Computed values

Q: What does SG4 give for Sr2Pd6Sn [C2/m]?
A: The density of states within about 0.4 eV of the Fermi level is 0.375 states/eV per atom.

Q: What does mBEEF give for tetragonal H4NBr?
A: The electron effective mass is 0.37 electron masses.

Task: estimate the HSEsol result for a free-standing 2D crystal of SnP2O6F2 [P-3] (1 layer).
Answer: theoretical smallest direct gap 7.024 eV

Q: What does DFT-r2SCAN give for the (11-20) surface of CoAuIn3 [P3m1] (9.0 Å film)?
A: The theoretical band gap is 0.00 eV.

Task: estimate the optB86b-vdW result for germanium replacing silicon (next to 6 Fe, 1 Ir and 6 Si) in Fe3IrSi4 [R3] (1 in 16) (remark: doubtful: it includes the strain energy of another functional's geometry).
Answer: substitution energy 0.96 eV

Q: What does vdW-DF3-opt1 give for a neutral Ti-on-Co antisite in Ti2CoAl2 [I4mm] (25-atom cell)?
A: The density of states within about 0.4 eV of the Fermi level is 0.890 states/eV per atom.

Task: estimate the MS1 result for a neutral zirconium vacancy in Hf2Zr2TaS10 [P-3m1] (45-atom cell, from the pure elements) (remark: doubtful: it includes the strain energy of another functional's geometry).
Answer: formation energy 9.95 eV

Task: estimate the r2SCAN+D3(BJ) result for Hg substituting for Na (7-fold site) in Na3VF6 [P21/c] (8.33% Hg).
Answer: net spin moment of the cell 7 μB and largest spin moment on one atom 1.494 μB

Q: What does r2SCAN+rVV10+SOC give for cadmium replacing aluminum in Sc4InAlN6 [P2/m] (1 in 4) (remark: doubtful: it includes the strain energy of another functional's geometry)?
A: The substitution energy is 4.35 eV.

Task: estimate the r2SCAN+SOC result for a neutral zinc vacancy in BaAg10Zn2 [P-1] (26-atom cell, from the pure elements) (remark: doubtful: it includes the strain energy of another functional's geometry).
Answer: formation energy 0.95 eV

Q: What does MACE-MPA-0 (machine-learned potential) give for FePt5 [P4/mmm]?
A: The volume is 15.2 Å³ per atom.

Task: estimate the r2SCAN-L result for a neutral Cu vacancy (site 1 of 2) in AuCu6Ga [P-6m2] (24-atom cell, from the pure elements) (remark: doubtful: it includes the strain energy of another functional's geometry).
Answer: formation energy 0.66 eV